The Re_Mo–Se_S complex in 2H-MoS₂ (space group P6₃/mmc) (2H polytype, at the measured lattice, charge -1, atom: Re with 5 S at 2.34 to 2.42 Å, 1 Se at 2.54 Å and 2 Mo at 2.95 to 2.99 Å, part of the defect) was studied in r²SCAN ΔSCF (remark: such values missed their lab check, which had only other elements; the frozen core may make Re's shifts too large), where its Re 4f binding energy minus that of rhenium substituting for molybdenum in charge state +1 equals -1.74 eV, its initial-state component of the Re 4f XPS chemical shift, referenced to rhenium substituting for molybdenum in the +1 charge state equals -1.66 eV and its final-state component of the Re 4f CLS (vs. Re_Mo with q = +1) equals -0.08 eV.